Calculated properties

V2CrBC2 in Cmcm by r2SCAN meta-GGA -> bulk modulus K 272 GPa